compound, space group, case, method, result
Al4CdAs4Se, R3m, -, PBEsol, "lowest optical-branch frequency at the BZ center (negative for an imaginary mode) 35.06 cm-1; orientationally averaged electronic relative permittivity εr,∞ 9.240; directionally averaged long-wavelength refractive index 3.040; ne − no 0.045"
CsTlSnCl5Br, Imm2, -, HSE06, average volume per atom 33 Å³ per atom
InPd7, I4/mmm, +2% uniaxial strain along [100], r2SCAN, lowest optical-branch frequency at the BZ center (negative for an imaginary mode) 90.57 cm-1
NiPtCo2Mo2, P4/mmm, on the lattice of Fe2Co2PtNi, LDA, mean density of states in a window of roughly ±0.2 eV centred on EF 1.037 states/eV per atom
ordered Ba2.5Ca0.5SrTa2O9, P-6, -, PBEsol, me* 1.19 mₑ
Nb5VCN5, P3m1, -, PBEsol, bulk modulus B0 327 GPa
AlIn3N3Sb, Pmm2, -, HSE06, lowest optical-branch frequency at the BZ center (negative for an imaginary mode) 72.06 cm-1
CaRuRhAs2, I-4m2, -, HSE06, E_form -0.9 eV atom⁻¹